formula  symmetry  functional  remark  ΔH_f [eV/atom]
cubic ZrFe4Pd  F-43m  MACE-MPA-0 (machine-learned potential)  -  -0.21
monoclinic TiSn3Te8  P2/m  DFT-LDA  doubtful: it includes the strain energy of another functional's geometry  -0.18
rhombohedral BiGa3S2Te4  R3m  DFT-LDA  doubtful: it includes the strain energy of another functional's geometry  -0.22
cubic Mg4P6As12S  I-43m  DFT (r2SCAN)  -  -0.04